{"formula": "methylated amorphous SiO2 (a model of SiOCH), with 2.8 Si-CH3 and 1.4 OH per nm²", "case": "reaction [C4H12NSi]* + CoCp(CO)2 → [C4H12NSi]Co(C5H5)(CO)* + CO (CoCp(CO)2 = dicarbonyl(cyclopentadienyl)cobalt) at a full inhibitor layer of bis(dimethylamino)dimethylsilane (bound by SiMe2(NMe2)2 + H* → SiC4H12N* + C2H7N; 0.7 per nm²), 1.45 nm² cell", "xc": "r2SCAN+rVV10", "remark": "one patch of a glass that a learned potential made; the slab may have a lower form", "q_Bader of the reacting N atom at the transition state [e]": -1.43, "q_Bader of the reacting Co atom at the transition state [e]": 0.78, "q_Bader of the reacting C atom at the transition state [e]": 0.98}
{"formula": "disordered RuO2 layer on Ru(0001), with 3.8 OH per nm² (a model of ruthenium's native oxide)", "case": "reaction [C4H12NSi]* + Ru(tmm)(CO)3 → [C4H12NSi]Ru(tmm)(CO)2* + CO (Ru(tmm)(CO)3 = tricarbonyl(trimethylenemethane)ruthenium) at a full inhibitor layer of bis(dimethylamino)dimethylsilane (bound by SiMe2(NMe2)2 + H* → SiC4H12N* + C2H7N; 1.9 per nm²), less one molecule per cell,, 1.57 nm² surface unit cell", "xc": "r2SCAN+rVV10", "remark": "an unconfirmed saddle; one patch of a glass that a learned potential made", "q_Bader of the reacting N atom at the transition state [e]": -1.52, "q_Bader of the reacting Ru atom at the transition state [e]": 0.82, "q_Bader of the reacting C atom at the transition state [e]": 1.17}
{"formula": "clean β-Mo2N(001)", "case": "etch step HBr(g) → Br (on 2 Mo) + H (on 1 N) (HBr splitting its H-Br bond, starting over Mo and N), surface unit cell of 1.44 nm²", "xc": "r2SCAN+rVV10", "remark": "r2SCAN+rVV10's magnetism here may be an artefact; the surface is metastable, as it has a lower form", "q_Bader(N, reacting atom) at the TS [e]": -1.55, "q_Bader(Mo, reacting atom) at the TS [e]": 0.97, "q_Bader(Br, reacting atom) at the TS [e]": -0.25, "q_Bader(H, reacting atom) at the TS [e]": 0.23}
{"formula": "AlN(0001) fully covered by NH2 and NH3 in a 3:1 ratio, one per top Al site", "case": "reaction Mo(CO)6 → Mo(CO)5* + CO, 1.00 nm² surface unit cell", "xc": "r2SCAN+rVV10", "remark": "the polar slab has an unscreened field", "q_Bader of the reacting N atom at the transition state [e]": -1.54, "q_Bader of the reacting Mo atom at the transition state [e]": 1.40, "q_Bader of the reacting C atom at the transition state [e]": 1.15}
{"formula": "bare (111) face of copper", "case": "reaction C4H4N* + H2 → pyrrole + H* at a full inhibitor layer of pyrrole (bound by pyrrole → C4H4N* + ½ H2; 4.0 per nm²), 1.48 nm² surface unit cell", "xc": "r2SCAN+rVV10", "q_Bader of the reacting N atom at the transition state [e]": -1.23}
{"formula": "amorphous Si3N4, surface groups: 4.3 NH2/nm² + 4.3 NH/nm²", "case": "reaction N-H* + MoCl5 → N-MoCl4* + HCl at a full inhibitor layer of 1,2,4-triazole (bound by triazole + NH2* → C2H2N3* + NH3; 3.4 per nm²), 1.16 nm² surface unit cell", "xc": "r2SCAN+rVV10", "remark": "one patch of a glass that a learned potential made; the slab has a lower form", "q_Bader of the reacting N atom at the transition state [e]": -1.93, "q_Bader of the reacting H atom at the transition state [e]": 0.41, "q_Bader of the reacting Mo atom at the transition state [e]": 2.10, "q_Bader of the reacting Cl atom at the transition state [e]": -0.50}
{"formula": "otherwise H-covered GaN(0001)", "case": "reaction GaH(g) + NH2* → NH(GaH2)* (insertion in a surface bond) at a surface Ga atom, H on three top atoms in four, a neighbouring Ga bears H, 1.05 nm² cell", "xc": "r2SCAN+rVV10", "remark": "the surface rearranged as it relaxed", "Bader charge of reacting N (TS) [e]": -1.37, "Bader charge of reacting H (TS) [e]": -0.11, "Bader charge of reacting Ga (TS) [e]": 1.21}
{"formula": "clean (100) surface of TiN", "case": "reaction Mo(MeCp)(CO)2(NO) → O* + C8H7MoNO2* (Mo(MeCp)(CO)2(NO) = dicarbonyl(methylcyclopentadienyl)(nitrosyl)molybdenum) at a full inhibitor layer of acetic acid (bound by AcOH → C2H3O2* + ½ H2; 5.6 per nm²), less one molecule per cell,, 1.78 nm² surface unit cell", "xc": "r2SCAN+rVV10", "q_Bader of the reacting N atom at the transition state [e]": -0.72, "q_Bader of the reacting O atom at the transition state [e]": -0.79}